an NMR calculation (GIPAW in r2SCAN-L) predicts that BaSnF4 (P4/nmm) (element: F) has a largest NMR shielding tensor span among fluorine-19 sites of 130 ppm.